{"formula": "rhombohedral K2MnGeF6", "sg": "#148", "xc": "WC", "magnetic moment per atom [μB per atom]": 0.50}
{"formula": "tetragonal RhCo3Ag3Cu", "sg": "#115", "xc": "DFT-PBEsol", "magnetic moment per atom [μB per atom]": 0.74}
{"formula": "tetragonal Fe5Co2Ni", "sg": "#123", "xc": "DFT-r2SCAN", "magnetic moment per atom [μB per atom]": 2.32}
{"formula": "hexagonal Cr2AlN", "sg": "#194", "xc": "r²SCAN+rVV10", "magnetic moment per atom [μB per atom]": 1.12}